Simulation summary

| Compound | Symmetry | Method | Result |
|---|---|---|---|
| VHf4TaC6 | No. 1 | r2SCAN | a-axis length 3.207 angstrom; lattice parameter b 6.417 angstrom; lattice constant c 7.167 angstrom |
| Zr2TiVN4 | No. 160 | r2SCAN | a-axis length 3.113 angstrom; lattice constant c 30.17 angstrom |